{"compound": "hydroxylated anatase TiO2(001), with 4.7 terminal OH per nm²", "system": "reaction OH* + NH3 → NH2* + H2O (surface group's replacement), 1.28 nm² cell", "method": "r2SCAN+rVV10", "transition-state Bader charge of the reacting Ti atom [e]": 2.29, "transition-state Bader charge of the reacting O atom [e]": -1.24, "transition-state Bader charge of the reacting N atom [e]": -1.25, "transition-state Bader charge of the reacting H atom [e]": 0.64}